We ran BEEF-vdW on K4ZnSb2 (space group R-3m) and found that its calculated E_g (direct) is 0.945 eV.
When Si4CGe3 (space group I-42m, No. 121) is calculated with HSE12s+SOC, the calculated E_g (direct) is 0.738 eV.
When the (010) face of Ba2AgCu (space group P2_1/m, No. 11) (4.6 Å film) is calculated with HSE06 (remark: doubtful), the calculated E_g (direct) is 0.386 eV.
When Ag3BrI2 (space group Imm2, No. 44) is calculated with HSE06, the calculated E_g (direct) is 2.426 eV.
When the (11-20) face of InSiO3 (space group P-31m, No. 162) (4.8 Å film) is calculated with HSE06, the calculated E_g (direct) is 3.855 eV.
When RbLiZnO2 (space group I-4m2, No. 119) is calculated with HSE06, the calculated E_g (direct) is 3.971 eV.
We ran r2SCAN+SOC on a free-standing 2D crystal of W2S3Te (space group C2/m, No. 12) (2 layers) and found that its calculated E_g (direct) is 1.408 eV.
We ran HSE06 on Pb2O3 (space group Pnma) and found that its calculated E_g (direct) is 1.304 eV.
When a free-standing 2D crystal of Ga6Te4SeS (space group Cm, No. 8) (2 layers) is calculated with rVV10, the calculated E_g (direct) is 1.067 eV.
We ran HLE16 on the (110) face of RbTlO (space group C2/m, No. 12) (10.6 Å film) and found that its calculated E_g (direct) is 2.192 eV.
We ran HISS on the (100) face of K3H2F (space group Immm, No. 71) (5.8 Å film) and found that its calculated E_g (direct) is 4.063 eV.
When the (010) face of HgZn2Se3 (space group Cc, No. 9) (6.2 Å film) is calculated with HSE06, the calculated E_g (direct) is 2.278 eV.
When the (100) face of K2CdGeSe4 (space group I-4, No. 82) (11.3 Å film) is calculated with HISS, the calculated E_g (direct) is 2.902 eV.
When LuAgTe2 (space group P-42_1m, No. 113) is calculated with HSE06, the calculated E_g (direct) is 1.469 eV.
We ran HSE06 on KTlI2 (space group R-3m, No. 166) and found that its calculated E_g (direct) is 3.817 eV.
We ran HSE06 on the (010) face of CaLa2ZrO6 (space group P2_1/c, No. 14) (12.0 Å film) and found that its calculated E_g (direct) is 4.681 eV.
When the (110) surface of fergusonite LuNbO4 (space group C2/c) (14.0 Å film) is calculated with PBEsol, the calculated E_g (direct) is 3.373 eV.
We ran HSE12s on the (010) face of GaAlAsSb (space group Pmc2_1, No. 26) (7.2 Å film) and found that its calculated E_g (direct) is 1.073 eV.
When the (100) face of Cd5S3SeTe (space group Imm2, No. 44) (4.3 Å film) is calculated with HSE06, the calculated E_g (direct) is 2.337 eV.
When a free-standing 2D crystal of GeBi2S2Te2 (space group R3m, No. 160) (1 layer) is calculated with LDA, the calculated E_g (direct) is 1.081 eV.
We ran EV93 on the (010) face of SbAlTe3 (space group P2_1/m, No. 11) (4.0 Å film) and found that its calculated E_g (direct) is 1.871 eV.
When the (010) face of IrAsTe (space group P2_1/c, No. 14) (12.3 Å film) is calculated with HSE06, the calculated E_g (direct) is 0.614 eV.
When CsCuS (space group Cmcm, No. 63) is calculated with WC, the calculated E_g (direct) is 1.646 eV.
When CaSnO3 (space group R-3) is calculated with HSE06, the calculated E_g (direct) is 5.144 eV.